According to HSE12s, NiGe (P213) (on the lattice of NiSi) has a density of states within about 0.2 eV of the Fermi level of 0.209 states/eV per atom.
According to HSE06+D3(BJ), ordered NbS0.75Se1.25 (P3m1, trigonal) has an elastic constant C33 of 74.03 GPa, an elastic constant C44 of 7.02 GPa and a Poisson's ratio (Hill average) of 0.307.
According to mBEEF, InAuSb2 (Pmm2, orthorhombic) (lattice parameters set to InGaSb2 values) (remark: doubtful: the cells may differ in a second way, such as a distortion that only some of them made, so their differences needn't come from the stated change) has a density of states within about 0.2 eV of the Fermi level of 0.437 states/eV per atom and a mean Fermi velocity of 9.355 10⁵ m/s.
According to PBEsol, TiNbAu (P4/nmm, tetragonal) (remark: without LO-TO splitting) has a highest zone-center phonon frequency of 252 cm-1.
According to GFN1-xTB (tight binding), W8Hg (I4/mmm, tetragonal) (uniaxial strain ε = +3.6% along [001]) has an energy relative to the unstrained cell of 15.14 meV/atom and a uniaxial stress, positive in tension of 7.568 GPa.
At the HSE06 level, NaLiZrSe3 (C2/m, monoclinic) ((001)-plane biaxial strain: +1.6%, cell clamped out of plane) (remark: without LO-TO splitting) shows a highest zone-center phonon frequency of 277 cm-1.
At the HSE03 level, La4Sc (R-3m, rhombohedral) (at p = 2 GPa) shows a calculated band gap of 0.00 eV.
According to r2SCAN, BaSr5SSe3Te2 (Cm) (-1.6% uniaxial strain along [100]) has an energy relative to the unstrained cell of 2.207 meV/atom and a uniaxial stress, positive in tension of -1.344 GPa.
According to r2SCAN, CsErS2 (R-3m, rhombohedral) has a volume of 28.7 Å³/atom.
According to PBEsol, CaAu4ZnIn (I-4m2, tetragonal) has an elastic constant C33 of 177.3 GPa, an elastic constant C44 of 16.33 GPa, a Poisson's ratio (Hill average) of 0.396, a longitudinal speed of sound in a polycrystal of 3.300 km/s, a transverse speed of sound in a polycrystal of 1.369 km/s and an elastic Debye temperature of 172.9 K.
At the BEEF-vdW level, NbIn3 (I4/mmm, tetragonal) shows a formation energy of 0.12 eV/atom.
At the PBEsol level, ordered LiNbSe1.5S0.5 (P3m1, trigonal) (remark: without LO-TO splitting) shows a highest zone-center phonon frequency of 418 cm-1.
At the optB88-vdW level, VPbO2 (R-3m, rhombohedral) (uniaxial strain ε = +2% along [11-20]) shows a density of states within about 0.2 eV of the Fermi level of 0.832 states/eV per atom, a mean Fermi velocity of 2.390 10⁵ m/s, a spin polarisation near the Fermi level of 89.21 % and a largest spin moment on one atom of 1.669 μB.
According to WC, RbLiCdS2 (I-4m2, tetragonal) has a calculated smallest direct gap of 1.836 eV.
According to r2SCAN, Na2LiH2At (I4/mmm, tetragonal) has a static dielectric constant of 13.1.
At the PBEsol level, Zn6STe5 (C222, orthorhombic) (remark: doubtful) shows a static dielectric constant of 11.4.